We ran PET-OMat-S (machine-learned potential) on Cu2P2U in No. 164 and found that its cell volume per atom is 16.8 Å³ per atom.

We ran rev-vdW-DF2 on PtSe4Sn in No. 12 and found that its cell volume per atom is 23.9 Å³ per atom.

When the (001) face of NbSiV in No. 62 (15.7 Å film) is calculated with DFT (PBEsol), the surface energy γ is 3.02 J m-2.

When the (110) face of MoN3Y in No. 11 (11.9 Å film) is calculated with mBEEF, the IP is 5.74 eV.

We ran HSEsol on the S_Se defect (5-fold site) in La4MnOSe6 in No. 186 (1 in 12) and found that its calculated width of the largest electronic gap close to E_F is 2.490 eV, its calculated electronic gap between occupied and empty levels is 2.490 eV, its M_tot per cell is 10 μ_B and its largest on-site spin moment is 4.445 μ_B.

When a neutral Au vacancy in a sheet of AuInTe2 (32-atom cell) is calculated with HLE17, the M_tot per cell is 1 μ_B and the largest on-site spin moment is 0.272 μ_B.

When Fe8Ga3Ni in No. 5 (far pair) is calculated with DFT (r2SCAN), the near-Fermi-level density of states (DOS, window half-width ≈ 0.4 eV) is 0.593 states/eV per atom, the spin polarization P close to the Fermi level is -41.72 %, the M_tot per cell is 41.06 μ_B and the largest on-site spin moment is 2.736 μ_B.

When BiI6In2Na in No. 146 is calculated with HISS, the elastic constant C13 is 9.66 GPa, the elastic constant C33 is 12.75 GPa, the elastic constant C44 is 4.45 GPa and the ν (Hill average) is 0.384.

We ran hybrid DFT (HSE06) on the (110) face of Cu3Pt2 in No. 84 (8.2 Å film) and found that its calculated band gap E_g is 0.00 eV.

When the W_Zn defect (site 4 of 4) in 8H-SZn in No. 186 (1 in 24) is calculated with hybrid DFT (HSE06), the a-axis length is 3.839 angstrom, the unit cell dimension c is 25.11 angstrom, the average nearest-neighbor distance at the 4-coordinate dopant site is 2.350 angstrom and the relative change in volume per atom is 0.324 %.

We ran DFT (PBEsol) on the (100) face of BiLiSr in No. 62 (16.2 Å film) and found that its IP is 3.54 eV.

We ran DFT (PBEsol) on the (001) face of CoFe2Pt3 in No. 10 (13.0 Å film) and found that its work function Φ is 5.29 eV.

We ran DFT (r2SCAN) on the (100) face of InMg2Rh3 in No. 65 (11.0 Å film) and found that its mean nearest-neighbour (NN) spacing is 2.674 angstrom, its separation of the film's two opposite outermost atomic planes is 9.068 angstrom and its smallest interatomic separation is 2.625 angstrom.

When ScRhSi3 in Cmmm is calculated with DFT (PBEsol), the θ_D^el is 440.3 K.

We ran DFT (PBEsol) on the C_i⁰ defect in Ni2VZn in No. 123 (32-atom cell, from the pure elements) and found that its ΔE_f is 0.04 eV.

We ran SCAN+rVV10 on the Hg_Tl defect in S4TaTl3 in No. 217 (1 in 12) and found that its M_tot per cell is 0.999 μ_B and its largest on-site spin moment is 0.321 μ_B.

When a neutral F vacancy (site 1 of 6) in CsSnGaF6 in P1 (27-atom cell, from the pure elements) is calculated with DFT (r2SCAN) (remark: doubtful: it includes the strain energy of another functional's geometry), the ΔE_f is 5.48 eV.

When Li3NaS4 in No. 21 is calculated with DFT (r2SCAN), the m_e* is 0.69 m_e.

We ran hybrid DFT (HSE06) on the Ta_Mo defect in MoO5Sr2 in No. 12 (1 in 4) and found that its calculated width of the largest electronic gap close to E_F is 3.733 eV and its calculated electronic gap between occupied and empty levels is 0.000 eV.

We ran DFT (PBEsol) on Zr5NbC6 in C2/m and found that its near-Fermi-level density of states (DOS, window half-width ≈ 0.4 eV) is 0.223 states/eV per atom.

When the Bi_Hf defect in HfSe2TaTe2 in No. 10 (1 in 4) is calculated with r2SCAN+D3(BJ), the substitution energy E_sub is 3.44 eV.

When O substituting for N (next to 3 Al and 1 Sc) in ScGaAlN3 in P63mc (1 in 18) is calculated with r2SCAN+D3(BJ), the substitution energy E_sub is -0.82 eV.

We ran DFT (PBEsol) on the (110) surface of Mg5ZnO6 in P-4m2 (4.0 Å film) and found that its IP is 4.60 eV.

We ran hybrid DFT (HSE06) on BaSr2Fe2SnO9 in P-3m1 and found that its largest normal-mode wavenumber at the simulation cell's Brillouin-zone center is 781.4 1/cm and its largest on-site spin moment is 3.679 μ_B.